Simulation summary

1. tetragonal Hf₃RuZn₂ (P4/mmm): r2SCAN meta-GGA partial DOS of Hf 5d states at EF per eV and Hf atom 0.31, partial DOS of Ru 4d states at EF per eV and Ru atom 0.14, partial DOS of Zn 3d states at EF per eV and Zn atom 0.006
2. cubic Ti₃Ni₂₀B₆ (Fm3̄m): r2SCAN meta-GGA density of states at the Fermi level 0.72 per eV per atom
3. orthorhombic Cu₈AuZn₄ (Pmm2): r2SCAN meta-GGA electronic density of states N(EF) with SO coupling 0.28 per eV per atom
4. rhombohedral Sr₂MnPdO₆ (R3̄): r2SCAN+U average spin moment per Mn atom including induced moments 3 Bohr magnetons